Calculated properties

1. amorphous In-Ga oxide (In:Ga = 1:5), In atom (bonded to 5 O; 3.35 Å from the defect) at an O vacancy holding one H (charge -1; as H on metal; the missing O was bonded to 1 In and 3 Ga; nearest metals Ga at 1.5 Å, Ga at 2.1 Å, Ga at 2.1 Å, In at 2.3 Å and In at 3.5 Å): LAK on r²SCAN geometries (remark: such values missed their lab check, which had only other elements; a learned potential made the glass; metals trap two of the electrons, and in HSE06 such forms are almost never as stable as charge +1) ¹¹⁵In quadrupolar coupling constant C_Q 263 MHz
2. 4H-carborundum, (B_Si–V_C) defect complex, hexagonal (h) C site and quasicubic (k) Si site, spin moment 0 μB (q = +1) and 1 μB (q = 0), metastable at q = +1: DD-r²SCAN (remark: such values missed their lab check) PL band width W(0 K) for electron capture by the +1 state 0.35 eV, photoluminescence linewidth at 0 K for recombination of a valence-band hole with the defect in charge state 0 0.39 eV
3. amorphous Si3N4 surface with 4.3 NH2 nm⁻² and 4.3 NH nm⁻², reaction [C2H3O2]* + Hf(MeCp)2Me2 → Me* + [C2H3O2]Hf(MeCp)2Me (Hf(MeCp)2Me2 = dimethylbis(methylcyclopentadienyl)hafnium) at a full inhibitor layer of acetic acid (bound by AcOH + NH2* → C2H3O2* + NH3; 4.3 per nm²), at a gas pressure of 10 Pa, in a 1.16 nm² simulation cell: transition-state theory on r²SCAN+rVV10 (remark: not checked against measurements; an unconfirmed saddle; its edge-sharing tetrahedra may be unusually reactive; one patch of a glass that a learned potential made; the slab has a lower form; with estimated vibrations) Arrhenius activation energy at 250 °C, relative to the adsorbed state 2.47 eV, log10 of the prefactor of the reaction from the adsorbed state in s⁻¹ at 250 °C 11.3, log10 of the rate constant from the adsorbed state in s⁻¹ at 250 °C -12.5, log10 of the back-reaction rate constant in s⁻¹ at 250 °C -17.8, log10 of the reaction probability at 250 °C -23.0
4. LaLuO3 in its perovskite form, (001) epitaxial film at a biaxial misfit strain of +3%, P21/m phase, pseudocubic axes chosen so that a ≤ b: r²SCAN+rVV10 (remark: not checked against measurements) cell length a 4.275 Å, length of lattice vector b 4.275 Å, c 4.060 Å, V/f.u. 74.14 Å³, mean interoctahedral B–X–B bond angle 142.6 degrees, maximum deviation from 90° of the angles between lattice vectors 1.9 degrees
5. 2H-WS2 in P63/mmc, Be on W's site, in the growth that favours it most, with chemical potentials relative to the elements of -2.47 eV for Be and -2.74 eV for W: r²SCAN+rVV10 with HSE06 band edges (remark: not checked against measurements) formation energy in the 0 charge state with the Fermi level at the valence band maximum 4.26 eV
6. cristobalite-like GeSe2 in I-42d, Mg on Ge's site, in the growth that favours it most, with chemical potentials relative to the elements of -3.02 eV for Mg and -0.9 eV for Ge: r²SCAN+rVV10 with HSE06 band edges + a polaron self-interaction correction (remark: not checked against measurements) formation energy in the -1 charge state with the Fermi level at the valence band maximum 2.82 eV
7. isolated system of one neutral calcium atom and one neutral zirconium atom, lowest state found, head-on (180° c.m. scattering), c.m. energies: scalar-relativistic ωB97M-V (remark: not checked against measurements) minimum internuclear distance at a collision energy of 1 eV 2.279 Å, minimum internuclear distance at a collision energy of 3 eV 1.938 Å, minimum internuclear distance at a collision energy of 10 eV 1.647 Å, minimum internuclear distance at a collision energy of 30 eV 1.369 Å, minimum internuclear distance at a collision energy of 100 eV 1.067 Å, minimum internuclear distance at a collision energy of 300 eV 0.815 Å
8. diffusion of the interstitial N along the Σ5 (310)[001] symmetric tilt grain boundary in CsCl-type IrAl: RPBE (remark: not checked against measurements) ΔE_seg (reference: same defect in bulk IrAl, negative = segregation favored) -2.54 eV
9. alpha-quartz silicon(IV) oxide in #154, (Hf_Si–H_i) defect complex, net magnetization 1 μB (q = 0), 0 μB (q = -1), metastable geometry for q = -1: HISS (remark: one charge is never the lowest (negative U); this method missed its lab check) charge-state transition level (0/−1) referenced to the VBM 5.12 eV, charge-state transition level (0/−1) under the CBM 3.86 eV
10. P21/c monoclinic phase of Hf0.5Zr0.5O2 with In dopants on 12.5% of cation sites and Nb co-dopants on 12.5%, relaxed lattice parameters and positions (zero stress), one Hf12Zr12In4Nb4O64 SQS, no configurational averaging: r²SCAN+rVV10 (remark: not checked against measurements) BH 161 GPa, Hill average of the shear modulus, μH 89 GPa
11. zinc-blende gallium monoarsenide, (O_As–V_Ga) defect complex, charge 0, spin 1, about Cs symmetry, nucleus: Ga with 4 As at 2.44 to 2.47 Å, 2.44 Å from the atom with the most spin, mean of 2 alike: DD-PBE0 on HSE06 geometries (remark: the isotropic part lacks core polarization) Fermi contact term for ⁶⁹Ga -16.6 MHz, axial hyperfine coupling constant b of ⁶⁹Ga (with A∥ = a + 2b) 1.52 MHz
12. amorphous Ga-Zn mixed oxide with a molar Ga-to-Zn ratio of 1:2, Zn atom (neighbours O at 1.93, 1.95 and 2.00 Å; H at 1.69 Å; nearest metal Zn at 3.02 Å; 1.69 Å from the defect) at interstitial H (charge 0; as H on metal; nearest metals Zn at 1.6 Å, Zn at 1.7 Å, Ga at 2.6 Å, Zn at 2.7 Å and Zn at 2.9 Å): HSE06 on r²SCAN geometries (remark: a learned potential made the glass; the structure isn't a minimum in HSE06; the isotropic part lacks core polarization; this form is never the stable one in HSE06) isotropic HFCC of ⁶⁷Zn -24.5 MHz, smallest-magnitude principal value of the ⁶⁷Zn hyperfine tensor -13.2 MHz, principal value of A(⁶⁷Zn) with the second-largest magnitude -27.4 MHz, ⁶⁷Zn hyperfine coupling Azz (largest-magnitude principal value) -33.0 MHz
13. wet-etch reaction in which aqueous OH⁻ breaks the Si-Si bond of silicon modeled as a Si(SiH3)F2-SiH3 cluster, explicit solvation by 3 further H2O, 1 mol dm⁻³ etchant, associative mechanism as an alternative to the lowest route found: DLPNO-CCSD(T)/CBS//B3LYP-D4 plus ωB97M-V/SMD solvation (remark: this method missed its lab check) Gibbs energy of activation at 25 °C taken as the largest increase from the reactants or any preceding minimum 40.7 kJ mol⁻¹
14. InGaZnO4 (amorphous, low density, 5.24 g/cm³), In atom (bonded to 4 O and 1 H; to 6 O without the defect; 1.87 Å from the defect) at interstitial H (charge -1; as H on metal; nearest metals In at 1.8 Å, In at 1.9 Å, Zn at 2.8 Å, Zn at 3.0 Å and Zn at 3.3 Å): r²SCAN (remark: not checked against measurements; a learned potential made the glass; usually not the lowest form at this charge; includes a lasting rearrangement of the glass; without the cell's charged background, about 0.2 eV higher per unit of positive charge; with the core hole its sign may differ) initial-state indium 1s core-electron binding energy minus its mean value in the film without defects -0.06 eV, initial-state ΔBE(In 1s) vs. the same atom without the defect 0.28 eV
15. Mo3Al in #223, O bound to the Mo vacancy, O coordinated by 1 Al and 3 Mo, vacancy formation energy included, O referenced to O2 gas and removed Mo to elemental Mo: r²SCAN (remark: not checked against measurements) E_sol (no ZPE) 1.12 eV, ZPE-corrected solution energy 1.14 eV
16. LaPdPb in #189, structure optimized with r2SCAN: r²SCAN + Boltzmann transport with a constant relaxation time (remark: this method missed its lab check on Hall coefficients for a constant mean free path; so anisotropic that a polycrystal's value can lie far from the mean) low-field Hall coefficient R0 for H ∥ a at T = 295 K 3.87 ×10⁻¹⁰ m³/C, low-field ordinary Hall coeff. (295 K, B ∥ c, n-type negative) -15.1 ×10⁻¹⁰ m³/C, direction-averaged initial slope dρ_H/dB of the ordinary Hall resistivity at 295 K (negative if electron-like) -2.46 ×10⁻¹⁰ m³/C
17. P42/nmc-phase HfO2 whose cation sites are 6.25% Gd and whose O sites are 1.56% vacant, the vacancies compensating the dopant, relaxed lattice parameters and positions (zero stress), one Hf30Gd2O63 SQS, no configurational averaging: HSE06 on r²SCAN+rVV10 geometries (remark: the same calculation in r2SCAN+rVV10 missed its lab check) E − E_Pca2_1 37.9 meV per formula unit
18. elemental silicon-I, (C_i–H_i) defect complex, charge 0, spin 1/2, about C1 symmetry, nucleus: Si with 1 C at 1.89 Å and 3 Si at 2.32 to 2.43 Å, 3.15 Å from the atom with the most spin: HSE06 (remark: the isotropic part lacks core polarization) isotropic HFCC of ²⁹Si -53.0 MHz, b(²⁹Si) (A∥ = a + 2b) -1.62 MHz
19. cobalt monoaluminide in #221: RPBE on rescaled PBEsol geometries (remark: not checked against measurements) area-normalised bulk conductance in the ballistic limit ([111] direction, 300 K) 0.421 ×10¹⁵ S/m²
20. amorphous In-Ga-Zn oxide (In:Ga:Zn = 3:1:2), Zn atom (bonded to 6 O; to 4 O without the defect; 2.42 Å from the defect) at interstitial H (charge +1; as a hydroxyl; nearest metals Zn at 2.4 Å, In at 2.5 Å, Ga at 2.6 Å, Ga at 2.9 Å and In at 2.9 Å): LAK on r²SCAN geometries (remark: such values missed their lab check; a learned potential made the glass; includes a lasting rearrangement of the glass; the sign means little, as η is near 1) ⁶⁷Zn quadrupolar coupling constant C_Q -18.2 MHz
21. cobalt monosilicide in #198, (310) slab, outer planes as cut: Si/Si/Co/Si at depths of 0.0/0.2/0.3/0.6 Å: r²SCAN+rVV10//rev-vdW-DF2 (remark: not checked against measurements) specific surface energy (at mid-range chemical potentials) 2.55 J m-2
22. cobalt disilicide in #225, fluorite structure, uniaxial tension along [111], all other stress components relaxed: r²SCAN (remark: the structure may change to another form before the highest stress; past the first instability in r2SCAN) stiffness of the softest long-wavelength acoustic mode at a tensile strain of 25% 33.3 GPa, stiffness of the softest long-wavelength acoustic mode at a tensile strain of 30% 27.4 GPa
23. MgO in Fm-3m, Al on Mg's site, charge +1, no free-carrier scattering, 1e20 defects/cm³: PBEsol (partly with r²SCAN force constants) + T-matrix and Boltzmann transport (remark: the same calculation in r2SCAN missed its lab check on dopants that give free carriers; the defect's scattering is probably a little low) mean phonon-defect scattering rate at 2 THz (force-constant perturbation only) 0.068 ns⁻¹, mean phonon-defect scattering rate at 3 THz (force-constant perturbation only) 0.33 ns⁻¹, mean phonon-defect scattering rate at 4 THz (force-constant perturbation only) 1.1 ns⁻¹, mean phonon-defect scattering rate at 6 THz (force-constant perturbation only) 15 ns⁻¹, mean phonon-defect scattering rate at 8 THz (force-constant perturbation only) 62 ns⁻¹, mean phonon-defect scattering rate at 12 THz (force-constant perturbation only) 73 ns⁻¹
24. O substituting for Se in an isolated 2H-WSe2 monolayer biaxially compressed by 2%: rev-vdW-DF2 charge state with the lowest formation energy at midgap EF 0.00 e
25. fluorine substituting for oxygen in amorphous indium zinc oxide with In:Zn = 5:1, parent site O, CN = 4: Zn 2.07 Å, In 2.16 Å, In 2.19 Å, In 2.33 Å, Fermi level: CBM, references: ½F2, ½O2: DD-PBE0 (remark: a learned potential made the glass; not checked against measurements; one site in one model) E_form, charge state +1 -1.13 eV
26. bare, unpassivated (10-10) AlN, surface Al atom (bonded to 3 N, and to C of the adsorbate; 0.1 Å below the adsorbate-free surface's top heavy atom) beside intact adsorbed CO, surface concentration Γ = 1.08 nm⁻²: HSE06 ΔSCF on r²SCAN+rVV10 geometries (remark: its lab check passed, but had no case like this; its calibration, in a metal, may not carry over) Al 2p3/2 XPS peak position on a binding-energy scale zeroed at the adsorbate-free surface's vacuum level and calibrated with one measured line 78.06 eV
27. O/TiN(100) with 2.8 O atoms nm⁻² adsorbed on the originally clean surface, removal of one surface atom as TiO2(g), cell area 0.71 nm²: r²SCAN+rVV10 (remark: not checked against measurements; a rebuilt layer, which a real surface needn't reach; an upper bound) energy required for removal at the least strongly held site found, any ligands being taken from the surface 6.68 eV
28. clean W(110) vs. a-Si3N4, σ(NH2) = 4.3 nm⁻², σ(NH) = 4.3 nm⁻², initial uptake of Mo(CO)6 after the inhibitor benzaldehyde (100 Pa; a layer with a one-molecule gap in each cell wherever it stays), P_prec = 10 Pa: transition-state theory on rev-vdW-DF2//r²SCAN+rVV10 (no better than guessing on published processes) (remark: this method missed its lab check on sticking probabilities; first steps on ideal surfaces, not a film's selectivity; one patch of a glass that a learned potential made; the slab has a lower form; this approach missed its lab check on selectivity; uptake on W(110) may be too high) lg of the substrate-to-substrate uptake rate ratio, W(110) divided by Si3N4, T = 150 °C 13.2, lg of the substrate-to-substrate uptake rate ratio, W(110) divided by Si3N4, T = 250 °C 11.5, lg of the substrate-to-substrate uptake rate ratio, W(110) divided by Si3N4, T = 350 °C 10.3
29. gas-phase dissociation TaCl4(dmae) → TaCl3(dmae) + Cl, dmae: 2-dimethylaminoethoxo: r²SCAN-D4//ωB97X-D3(BJ) (remark: not checked against measurements) BDE(0 K) 4.10 eV
30. dissociation of CoBr(CO)3⁺ into CoBr(CO)2⁺ and CO in the gas phase: ωB97M-V//ωB97X-D3(BJ) (remark: not checked against measurements; far from the other functionals; a ground state's spin is unsure) 0 K dissociation energy 0.87 eV
31. ferroelectric lithium metatantalate, Na_Ta center: r²SCAN (remark: this charge state isn't settled) Na–O nearest-neighbour bond length for charge +4 2.16 Å, off-center displacement of Na (charge state +4) 0.78 Å, Na–O nearest-neighbour bond length for charge +3 2.09 Å, off-center displacement of Na (charge state +3) 0.74 Å, Na–O nearest-neighbour bond length for charge -1 2.06 Å, off-center displacement of Na (charge state -1) 0.42 Å
32. L12 scandium trialuminide in #221, W_Al center: PBEsol (remark: not checked against measurements) hydrostatic strain-induced shift in formation energy at ΔV/V = -1.5% 18 meV, hydrostatic strain-induced shift in formation energy at ΔV/V = +1.5% -16 meV, strain-induced change in formation energy for the most favourable defect orientation, (001) biaxial strain of -2% -62 meV, strain-induced change in formation energy for the most favourable defect orientation, (001) biaxial strain of +2% -86 meV, ΔE_form (-1% strain, uniaxial stress ∥ [100], most stable orientation) -13 meV, ΔE_form (+1% strain, uniaxial stress ∥ [100], most stable orientation) -43 meV